harmonic transition-state theory on r2SCAN+rVV10//rev-vdW-DF2 gives the elementary step MoBr2* + H* → MoBr* + HBr* on Mo(321) (remark: the same calculation in rev-vdW-DF2 missed its lab check on barriers; the path may rise further; only an estimate, as no saddle converged) a log10 of the forward rate constant in s⁻¹ at 200 °C, per site at unit coverages of -18.0, a log10 of the forward rate constant in s⁻¹ at 300 °C, per site at unit coverages of -12.1, a log10 of the forward rate constant in s⁻¹ at 400 °C, per site at unit coverages of -7.9 and a log10 of the site-normalized backward rate constant in s⁻¹ at unit coverages, 300 °C of 10.4.
harmonic transition-state theory on rev-vdW-DF2 predicts that the reaction CH3C* → CH2C* + H* on Ru(0001) (remark: this method missed its lab check on barriers) has a log10 of the forward rate coefficient in s⁻¹ at 200 °C of 8.3, a log10 of the forward rate coefficient in s⁻¹ at 300 °C of 8.9, a log10 of the forward rate coefficient in s⁻¹ at 400 °C of 9.4 and a log10 of the site-normalized backward rate constant in s⁻¹ at unit coverages, 300 °C of 8.0.